DFT results

TiSi2 (space group Fddd), C54 structure, axes b < a < c, in shear on (001) along [010], other stresses relaxed by r²SCAN → true shear stress τ at γ = 21% 20.9 GPa
C (space group P63/mmc), graphitic structure, in shear on (0001) along [1-100], other stresses relaxed by optB88-vdW (remark: so low a stress is rough, and there may be a later peak) → true shear stress τ at γ = 7.4% 0.17 GPa, true shear stress τ at γ = 7.9% 0.17 GPa, true shear stress τ at γ = 8.8% 0.14 GPa, true shear stress τ at γ = 10.5% 0.02 GPa
AlN (space group P6_3mc), ordered alloy formed by replacing 1 out of every 8 N atoms with P, wurtzite structure, neutral Al8N7P cell of symmetry P3m1, in shear on (10-10) along [-12-10], other stresses relaxed by RPBE → true shear stress τ at γ = 1.4% 1.37 GPa, true shear stress τ at γ = 3.5% 3.40 GPa, true shear stress τ at γ = 7% 6.58 GPa, true shear stress τ at γ = 10.5% 9.33 GPa, true shear stress τ at γ = 14% 11.4 GPa, true shear stress τ at γ = 17.5% 12.4 GPa
GaAs (space group F-43m), ordered alloy formed by replacing 1 out of every 4 As atoms with Sb, neutral Ga4As3Sb cell of symmetry P-43m, in shear on (111) along [11-2], other stresses relaxed by r²SCAN → true shear stress τ at γ = 1.4% 0.50 GPa, true shear stress τ at γ = 3.5% 1.19 GPa, true shear stress τ at γ = 7% 2.25 GPa, true shear stress τ at γ = 10.5% 3.15 GPa, true shear stress τ at γ = 14% 3.89 GPa, true shear stress τ at γ = 17.5% 4.46 GPa
Ga2O3 (space group C2/m), β-gallia-type structure, axes b < c < a, β = 104°, in shear on (100) along [00-1], other stresses relaxed by GGA-PBEsol → true shear stress τ at γ = 21% 14.1 GPa, true shear stress τ at γ = 21.9% 14.1 GPa, true shear stress τ at γ = 22.3% 14.1 GPa
Ir (space group Fm-3m), in shear on (001) along [110], other stresses relaxed by RPBE (remark: past the first instability in r2SCAN) → true shear stress τ at γ = 10.5% 22.8 GPa, true shear stress τ at γ = 14% 27.3 GPa, true shear stress τ at γ = 17.5% 29.1 GPa, true shear stress τ at γ = 21% 28.1 GPa
RuAl (space group Pm-3m), in shear on (001) along [100], other stresses relaxed by RPBE (remark: past the first instability in r2SCAN) → true shear stress τ at γ = 17.5% 17.4 GPa, true shear stress τ at γ = 21% 19.1 GPa, true shear stress τ at γ = 24.5% 20.3 GPa, true shear stress τ at γ = 28% 20.7 GPa, true shear stress τ at γ = 29.8% 20.7 GPa, true shear stress τ at γ = 31.5% 19.8 GPa
Ge (space group Fd-3m), under a constant hydrostatic tension of 2 GPa, in shear on (111) along [11-2], other stresses relaxed, stress and strain counted from the hydrostatic state by r²SCAN → true shear stress τ at γ = 21% 5.89 GPa, true shear stress τ at γ = 24.5% 6.17 GPa, true shear stress τ at γ = 28% 6.34 GPa, true shear stress τ at γ = 31.5% 6.35 GPa, true shear stress τ at γ = 35% 6.32 GPa, true shear stress τ at γ = 38.5% 6.26 GPa
La2O3 (space group P-3m1), A-type structure, in shear on (11-20) along [0001], other stresses relaxed by RPBE (remark: the indices depend on the axes' setting, which may be turned 180° about c from the usual one) → true shear stress τ at γ = 1.4% 0.24 GPa, true shear stress τ at γ = 3.5% 0.62 GPa, true shear stress τ at γ = 7% 1.33 GPa, true shear stress τ at γ = 10.5% 2.03 GPa, true shear stress τ at γ = 14% 2.66 GPa, true shear stress τ at γ = 17.5% 3.18 GPa
Si (space group Fd-3m), ordered alloy formed by replacing 1 out of every 8 Si atoms with C, neutral Si7C cell of symmetry P-43m, in shear on (111) along [11-2], other stresses relaxed by r²SCAN → true shear stress τ at γ = 21% 8.28 GPa, true shear stress τ at γ = 24.5% 8.69 GPa, true shear stress τ at γ = 26.5% 8.78 GPa, true shear stress τ at γ = 28% 8.71 GPa, true shear stress τ at γ = 31.5% 8.37 GPa
CeO2 (space group Fm-3m), fluorite-type structure, in shear on (111) along [11-2], other stresses relaxed by GGA-PBEsol (remark: past the first instability in r2SCAN) → true shear stress τ at γ = 21% 14.7 GPa, true shear stress τ at γ = 24.5% 16.1 GPa, true shear stress τ at γ = 28% 16.8 GPa, true shear stress τ at γ = 31.5% 16.2 GPa
TiN (space group Fm-3m), in shear on (110) along [001], other stresses relaxed by RPBE → true shear stress τ at γ = 1.4% 2.29 GPa, true shear stress τ at γ = 3.5% 5.71 GPa, true shear stress τ at γ = 7% 11.3 GPa, true shear stress τ at γ = 10.5% 17.0 GPa, true shear stress τ at γ = 14% 22.8 GPa, true shear stress τ at γ = 17.5% 28.7 GPa
InP (space group F-43m), under a constant hydrostatic pressure of 4 GPa, in shear on (111) along [11-2], other stresses relaxed, stress and strain counted from the hydrostatic state by RPBE → true shear stress τ at γ = 21% 3.18 GPa, true shear stress τ at γ = 24.5% 3.40 GPa, true shear stress τ at γ = 28% 3.56 GPa, true shear stress τ at γ = 31.5% 3.64 GPa, true shear stress τ at γ = 35% 3.64 GPa, true shear stress τ at γ = 38.5% 3.52 GPa
Ru (space group P6_3/mmc), in shear on (10-10) along [-12-10], other stresses relaxed by r²SCAN (remark: past the first instability in r2SCAN) → true shear stress τ at γ = 14% 22.7 GPa, true shear stress τ at γ = 17.5% 23.8 GPa, true shear stress τ at γ = 19.2% 23.3 GPa, true shear stress τ at γ = 21% 21.8 GPa
NiSi (space group Pnma), MnP-type structure, axes b < a < c, in shear on (010) along [001], other stresses relaxed by RPBE (remark: not well converged with the k-mesh, so an early peak may not be real) → true shear stress τ at γ = 1.4% 1.42 GPa, true shear stress τ at γ = 3.5% 3.50 GPa, true shear stress τ at γ = 7% 6.54 GPa, true shear stress τ at γ = 8.8% 7.55 GPa, true shear stress τ at γ = 10.5% 8.16 GPa, true shear stress τ at γ = 12.1% 8.41 GPa
W (space group Im-3m), in shear on (110) along [1-11], other stresses relaxed by GGA-PBEsol → true shear stress τ at γ = 21% 17.9 GPa
MgO (space group Fm-3m), in shear on (111) along [11-2], other stresses relaxed by r²SCAN → true shear stress τ at γ = 1.4% 1.75 GPa, true shear stress τ at γ = 3.5% 4.42 GPa, true shear stress τ at γ = 7% 8.87 GPa, true shear stress τ at γ = 10.5% 13.2 GPa, true shear stress τ at γ = 14% 17.1 GPa, true shear stress τ at γ = 17.5% 20.6 GPa
Ni (space group Fm-3m), in shear on (111) along [11-2], other stresses relaxed by RPBE → true shear stress τ at γ = 15.8% 4.88 GPa, true shear stress τ at γ = 17.5% 4.71 GPa
NbN (space group Fm-3m), in shear on (111) along [11-2], other stresses relaxed by GGA-PBEsol (remark: in r2SCAN the structure is unstable, or nearly so, even before it's strained) → true shear stress τ at γ = 1.4% 2.02 GPa, true shear stress τ at γ = 3.5% 5.32 GPa, true shear stress τ at γ = 7% 10.1 GPa, true shear stress τ at γ = 8.8% 12.1 GPa, true shear stress τ at γ = 9.6% 12.6 GPa, true shear stress τ at γ = 10.5% 12.7 GPa
Ti (space group P63/mmc), in shear on (0001) along [1-100], other stresses relaxed by RPBE (remark: in r2SCAN the structure is unstable, or nearly so, even before it's strained; sensitive to the electronic smearing) → true shear stress τ at γ = 18.4% 5.40 GPa, true shear stress τ at γ = 18.8% 5.37 GPa, true shear stress τ at γ = 19.2% 5.18 GPa, true shear stress τ at γ = 21% -0.53 GPa
SiC (space group P63mc), 4H polytype, in shear on (11-22) along [11-2-3], other stresses relaxed by RPBE → true shear stress τ at γ = 21% 39.5 GPa, true shear stress τ at γ = 24.5% 45.0 GPa, true shear stress τ at γ = 28% 49.2 GPa, true shear stress τ at γ = 29.8% 50.8 GPa, true shear stress τ at γ = 31.5% 51.2 GPa, true shear stress τ at γ = 32.4% 50.4 GPa
CdTe (space group F-43m), in shear on (111) along [1-10], other stresses relaxed by GGA-PBEsol → true shear stress τ at γ = 21% 1.76 GPa, true shear stress τ at γ = 24.5% 1.90 GPa, true shear stress τ at γ = 28% 1.99 GPa, true shear stress τ at γ = 31.5% 2.05 GPa, true shear stress τ at γ = 35% 2.07 GPa, true shear stress τ at γ = 38.5% 2.00 GPa
NiAl (space group Pm-3m), in shear on (110) along [1-11], other stresses relaxed by RPBE → true shear stress τ at γ = 1.4% 0.61 GPa, true shear stress τ at γ = 3.5% 1.48 GPa, true shear stress τ at γ = 7% 2.78 GPa, true shear stress τ at γ = 10.5% 3.89 GPa, true shear stress τ at γ = 14% 4.86 GPa, true shear stress τ at γ = 17.5% 5.66 GPa
LiTaO3 (space group R3c), LiNbO3-type structure, in shear on (01-12) along [0-111], other stresses relaxed by r²SCAN → true shear stress τ at γ = 19.2% 13.5 GPa, true shear stress τ at γ = 21% 9.63 GPa